Simulation summary

r2SCAN+U run on YBiCr₂O₈ (#22) finished: ΔV/V_0 on Li insertion = 3.8 %, mean lithium intercalation potential = 2.67 V, mean binding energy of lithium atoms occupying interstitial voids = 2.67 eV per atom, moles of Li atoms taken up per mole of host formula units = 1, energy above competing phases after full Li insertion = 110 meV atom⁻¹